First-principles data

Crystal, Space group, System, Functional, Theoretical band gap [eV]
BiSbTe3, R3m, "two-dimensional (2D) nanosheet, 2 layers", DFT (LDA), 0.40